Simulation summary

Sr4Ir4CdInSi2 [I4mm] by optB88-vdW (remark: doubtful: it includes the strain energy of another functional's geometry) -> mixing energy relative to Sr2Ir2InSi and Sr2Ir2CdSi in the P4mm structure 0.276 meV per atom